Simulation summary

| Formula | Symmetry | Method | Average volume per atom [Å3/atom] |
|---|---|---|---|
| SnSi7C2 | Cm | GFN1-xTB (tight binding) | 17.9 |
| Nb3TaVN5 | Cm | r2SCAN meta-GGA | 10.4 |
| Ti3AlC | R-3m | PET-OMat-S (machine-learned potential) | 14.6 |
| Y4Co2NiGa | Pmm2 | DFT (PBEsol) | 20.0 |
| B2 GdAl | - | MACE-MPA-0 (machine-learned potential) | 24.3 |
| Al3InSe4 | Cm | r2SCAN+D3(BJ) | 26.0 |
| WMoVSe6 | Cm | rVV10 | 21.1 |
| LaC8 | P6/mmm | HSE06 hybrid DFT | 11.2 |